DFT results

r2SCAN ΔSCF on r2SCAN+rVV10 geometries run on α-cristobalite SiO2(101) with 4.9 single silanols per nm², F atom (in ClF2; bonded to Cl; F-Cl 1.64 Å) of reacted ClF3 (split into ClF2HO (with OH from the slab, with no bond to the surface) and F (on Si)), coverage 0.61 per nm² (remark: not checked against measurements; other products may be lower) finished: F 1s initial-state CLS relative to the F bonded to Cl in the free ClF3 molecule, mean of 3 such atoms = 0.18 eV